Computed values

Zn at the Σ9 (221)[1-10] symmetric tilt grain boundary in fcc Cu, one solute atom per 0.77 nm² by RPBE (remark: the same calculation in r2SCAN missed its lab check) => segregation energy from a substitutional site in bulk Cu (negative if bound) (most stable site) -0.05 eV